Computed values

- Ti$_4$VBi$_2$ (I4/mcm), (100) face, slab thickness = 10.4 Å: HSE06 hybrid DFT (remark: doubtful: it includes the strain energy of another functional's geometry) surface energy 1.46 J/m2
- cobalt phosphosulfide (Pmn2$_1$), (100) face, slab thickness = 13.4 Å: HSE06 hybrid DFT (remark: doubtful: it includes the strain energy of another functional's geometry) surface energy 1.79 J/m2
- BaCu (R$\bar{3}$m), (11$\bar{2}$0) face, slab thickness = 8.7 Å: r2SCAN meta-GGA surface energy 0.52 J/m2
- MgTi2Mo (P4/mmm), (110) surface, 6.8 Å film: DFT (PBEsol) surface energy 1.91 J/m2
- BeZn$_2$SeTe$_2$ (P3m1), (11$\bar{2}$0) face, slab thickness = 8.2 Å: BEEF-vdW (remark: doubtful: it includes the strain energy of another functional's geometry) surface energy 0.29 J/m2
- Au$_3$SnSb$_2$ (I4/mmm), (100) face, slab thickness = 8.0 Å: r2SCAN meta-GGA surface energy 0.67 J/m2
- NiZnAs (P4/nmm), (001) surface, 5.5 Å film: SevenNet-l3i5 (machine-learned potential) surface energy 0.46 J/m2
- BaPt$_4$In$_6$ (I$\bar{4}$2m), (001) face, slab thickness = 5.0 Å: HSE12 (remark: doubtful: it includes the strain energy of another functional's geometry) surface energy 1.04 J/m2
- Y6CuSe3S2 (C2/m), (010) surface, 11.9 Å film: HISS (remark: doubtful: it includes the strain energy of another functional's geometry) surface energy 0.98 J/m2
- TiTaNbRh (P4mm), (110) face, slab thickness = 4.5 Å: DFT (PBEsol) surface energy 2.39 J/m2
- KTlCl$_4$ (I4$_1$/a), (101) face, slab thickness = 12.6 Å: DFT-LDA (remark: doubtful: it includes the strain energy of another functional's geometry) surface energy 0.17 J/m2
- Sr$_3$Co$_2$O$_4$Cl$_2$ (I4/mmm), (101) face, slab thickness = 3.8 Å: r²SCAN+rVV10 (remark: doubtful: it includes the strain energy of another functional's geometry) surface energy 0.93 J/m2
- ordered Li$_3$As$_{0.5}$Sb$_{0.5}$ (P$\bar{6}$m2), (11$\bar{2}$0) face, slab thickness = 9.0 Å: DFT (PBEsol) surface energy 0.59 J/m2
- Ru2RhAl3 (P-3m1), (10-10) surface, 7.3 Å film: PET-OMat-S (machine-learned potential) surface energy 2.51 J/m2
- Ga3Al2P5 (Imm2), (100) surface, 7.7 Å film: DFT-LDA (remark: doubtful: it includes the strain energy of another functional's geometry) surface energy 1.02 J/m2
- Ag$_9$Cu (P4/m), (101) face, slab thickness = 6.8 Å: rev-vdW-DF2 (remark: doubtful: it includes the strain energy of another functional's geometry) surface energy 1.21 J/m2